Simulation summary

formula, symmetry, case, method, result
orthorhombic Co3Pt2PdNi2, Pmmm, "under uniaxial strain of +2.4% in the [001] direction, other dimensions fixed", rSCAN, net spin moment 1.11 μB per atom
orthorhombic Pt2Al, Pmma, -, hybrid DFT (HSE06), "near-Fermi-level density of states (DOS, window half-width ≈ 0.4 eV) 0.169 states/eV per atom"